Computed values

Q: What does r²SCAN give for ThFe₄Ni₈ (space group I4/mmm)?
A: The ρ is 9.49 g cm⁻³, the formation energy ΔEcp relative to the most competing phases is 33 meV atom⁻¹, the atomization energy per atom is 4.94 eV atom⁻¹ and the total density of states (TDOS) at EF is 0.71 per eV per atom.

Q: What does r2SCAN+rVV10 give for SiP₂N₄S (space group Pc)?
A: The ρ is 2.88 g cm⁻³, the formation energy ΔEcp relative to the most competing phases is 42 meV atom⁻¹ and the atomization energy per atom is 4.90 eV atom⁻¹.

Task: estimate the r2SCAN+rVV10 result for NbPd₃Te₃ (space group Pmmn).
Answer: ρ 8.53 g cm⁻³, formation energy ΔEcp relative to the most competing phases 102 meV atom⁻¹, atomization energy per atom 4.31 eV atom⁻¹ and total density of states (TDOS) at EF 0.49 per eV per atom

Q: What does r2SCAN+rVV10 give for CuGaP (space group P6₃/mmc)?
A: The ρ is 6.04 g cm⁻³, the formation energy ΔEcp relative to the most competing phases is 323 meV atom⁻¹, the atomization energy per atom is 3.59 eV atom⁻¹ and the total density of states (TDOS) at EF is 0.31 per eV per atom.

Q: What does r²SCAN give for Nb₄Si₃ (space group C2/c)?
A: The ρ is 6.75 g cm⁻³, the formation energy ΔEcp relative to the most competing phases is 187 meV atom⁻¹, the atomization energy per atom is 6.19 eV atom⁻¹ and the total density of states (TDOS) at EF is 0.47 per eV per atom.

Task: estimate the r²SCAN result for Sr2Nb2O5 (space group Ibam).
Answer: ρ 5.72 g cm⁻³, formation energy ΔEcp relative to the most competing phases 44 meV atom⁻¹, atomization energy per atom 6.28 eV atom⁻¹ and total density of states (TDOS) at EF 0.24 per eV per atom

Task: estimate the r²SCAN result for InTi₄N₅ (space group P3̄1m).
Answer: ρ 5.54 g cm⁻³, formation energy ΔEcp relative to the most competing phases 44 meV atom⁻¹, atomization energy per atom 6.07 eV atom⁻¹ and total density of states (TDOS) at EF 0.25 per eV per atom

Task: estimate the r²SCAN result for ScWCu₂C (space group P3).
Answer: ρ 9.29 g cm⁻³, formation energy ΔEcp relative to the most competing phases 165 meV atom⁻¹, atomization energy per atom 5.62 eV atom⁻¹ and total density of states (TDOS) at EF 0.47 per eV per atom

Task: estimate the r2SCAN+U result for AcNiO₃ (space group Pm3̄m).
Answer: ρ 9.30 g cm⁻³, formation energy ΔEcp relative to the most competing phases -76 meV atom⁻¹ and total density of states (TDOS) at EF 0.12 per eV per atom

Q: What does r²SCAN give for Li₂SiO₃ (lithium metasilicate) (space group C2/m)?
A: The ρ is 3.33 g cm⁻³, the formation energy ΔEcp relative to the most competing phases is 74 meV atom⁻¹ and the atomization energy per atom is 5.38 eV atom⁻¹.
In the lab, Li2SiO3 (Cmc21) shows a density of 2.52 g/cm³ (298 K).

Q: What does r2SCAN+rVV10 give for CuMnOSe (space group P21/m)?
A: The ρ is 5.57 g cm⁻³, the formation energy ΔEcp relative to the most competing phases is 79 meV atom⁻¹, the atomization energy per atom is 4.34 eV atom⁻¹ and the total density of states (TDOS) at EF is 0.32 per eV per atom.

Task: estimate the r²SCAN result for PtGa₂ (space group P4/n).
Answer: ρ 10.85 g cm⁻³, formation energy ΔEcp relative to the most competing phases 68 meV atom⁻¹, atomization energy per atom 4.35 eV atom⁻¹ and total density of states (TDOS) at EF 0.27 per eV per atom

Task: estimate the r²SCAN result for Cu₅GaO₄ (space group R3̄m).
Answer: ρ 6.42 g cm⁻³, formation energy ΔEcp relative to the most competing phases 77 meV atom⁻¹ and atomization energy per atom 4.20 eV atom⁻¹

Q: What does r²SCAN give for TaFeAl₂ (space group P1)?
A: The ρ is 8.37 g cm⁻³, the formation energy ΔEcp relative to the most competing phases is 44 meV atom⁻¹, the atomization energy per atom is 5.25 eV atom⁻¹ and the total density of states (TDOS) at EF is 0.42 per eV per atom.

Task: estimate the r2SCAN+U result for BaTi2O4 (space group Cm).
Answer: ρ 5.47 g cm⁻³, formation energy ΔEcp relative to the most competing phases 28 meV atom⁻¹ and total density of states (TDOS) at EF 0.11 per eV per atom

Q: What does r²SCAN give for TiNi (nitinol) (space group R3m)?
A: The ρ is 6.57 g cm⁻³, the formation energy ΔEcp relative to the most competing phases is 54 meV atom⁻¹, the atomization energy per atom is 5.01 eV atom⁻¹ and the total density of states (TDOS) at EF is 0.88 per eV per atom.
In experiments on TiNi (austenite, Pm-3m), the density is 6.45 g/cm³ (typical value for wire).

Q: What does r2SCAN+rVV10 give for InGaSe (space group P3̄m1)?
A: The ρ is 5.64 g cm⁻³, the formation energy ΔEcp relative to the most competing phases is 60 meV atom⁻¹, the atomization energy per atom is 3.18 eV atom⁻¹ and the total density of states (TDOS) at EF is 0.09 per eV per atom.

Q: What does r²SCAN give for cubic scandium fluoride?
A: The ρ is 2.59 g cm⁻³, the formation energy ΔEcp relative to the most competing phases is -4220 meV atom⁻¹ and the atomization energy per atom is 5.92 eV atom⁻¹.
When it is measured, the density is 2.5 g/cm³ and the cohesive energy is 5.86 eV per atom (heats of formation).

Task: estimate the r²SCAN result for ScZr₃N₅ (space group Cmcm) (no spin).
Answer: ρ 5.93 g cm⁻³ and atomization energy per atom 6.87 eV atom⁻¹

Q: What does r2SCAN+rVV10 give for Ni₂Cr₂Se₅ (space group C2/m)?
A: The ρ is 6.32 g cm⁻³, the formation energy ΔEcp relative to the most competing phases is 13 meV atom⁻¹ and the atomization energy per atom is 4.04 eV atom⁻¹.

Task: estimate the r2SCAN+U result for CuNOF4 (space group Cc).
Answer: ρ 3.41 g cm⁻³ and formation energy ΔEcp relative to the most competing phases -9 meV atom⁻¹

Task: estimate the r2SCAN+U+rVV10 result for NiRuCl6 (space group R3).
Answer: ρ 3.47 g cm⁻³ and formation energy ΔEcp relative to the most competing phases 2 meV atom⁻¹

Q: What does r2SCAN+U give for V2SiO6 (space group P21/c)?
A: The ρ is 3.49 g cm⁻³ and the formation energy ΔEcp relative to the most competing phases is 47 meV atom⁻¹.

Q: What does r2SCAN+rVV10 give for SiSe₃ (space group Cc)?
A: The ρ is 4.02 g cm⁻³, the formation energy ΔEcp relative to the most competing phases is 31 meV atom⁻¹ and the atomization energy per atom is 3.58 eV atom⁻¹.

Task: estimate the r²SCAN result for Ti2W8Mn5 (space group P42/mnm).
Answer: ρ 13.80 g cm⁻³, formation energy ΔEcp relative to the most competing phases 92 meV atom⁻¹, atomization energy per atom 5.92 eV atom⁻¹ and total density of states (TDOS) at EF 0.74 per eV per atom

Task: estimate the r²SCAN result for CeFe2BeB5 (space group Imm2).
Answer: ρ 6.17 g cm⁻³, formation energy ΔEcp relative to the most competing phases 105 meV atom⁻¹, atomization energy per atom 5.72 eV atom⁻¹ and total density of states (TDOS) at EF 0.32 per eV per atom

Task: estimate the r²SCAN result for Pd₃C₂ (space group P1̄).
Answer: ρ 8.70 g cm⁻³, formation energy ΔEcp relative to the most competing phases 97 meV atom⁻¹, atomization energy per atom 5.41 eV atom⁻¹ and total density of states (TDOS) at EF 0.83 per eV per atom

Task: estimate the r²SCAN result for FeScGaAlN4 (space group Cm).
Answer: ρ 4.77 g cm⁻³, formation energy ΔEcp relative to the most competing phases 25 meV atom⁻¹, atomization energy per atom 5.41 eV atom⁻¹ and total density of states (TDOS) at EF 0.07 per eV per atom

Task: estimate the r²SCAN result for LaMo3N5 (space group Pma2).
Answer: ρ 7.47 g cm⁻³, formation energy ΔEcp relative to the most competing phases -62 meV atom⁻¹, atomization energy per atom 5.93 eV atom⁻¹ and total density of states (TDOS) at EF 0.15 per eV per atom

Q: What does r²SCAN give for Ga₂N (space group I4̄2d)?
A: The ρ is 6.20 g cm⁻³, the formation energy ΔEcp relative to the most competing phases is 440 meV atom⁻¹, the atomization energy per atom is 3.48 eV atom⁻¹ and the total density of states (TDOS) at EF is 0.13 per eV per atom.

Task: estimate the r²SCAN result for NaSrP (space group Pnma).
Answer: ρ 3.08 g cm⁻³, formation energy ΔEcp relative to the most competing phases 8 meV atom⁻¹ and atomization energy per atom 3.07 eV atom⁻¹

Task: estimate the r2SCAN+rVV10 result for Mn(NH₂)₂ (space group I4̄2d).
Answer: ρ 2.22 g cm⁻³, formation energy ΔEcp relative to the most competing phases 63 meV atom⁻¹ and atomization energy per atom 3.57 eV atom⁻¹